First-principles data

When Ta on the Hf site in m-hafnium oxide (μ_tot(q = +1) = 0 μB, μ_tot(q = 0) = 1 μB) is calculated with DD-r2SCAN (remark: such values missed their lab check), the vertical emission energy for radiative electron capture at charge state +1 is 0.71 eV and the vertical photoionization energy for electron emission from charge state 0 is 2.55 eV.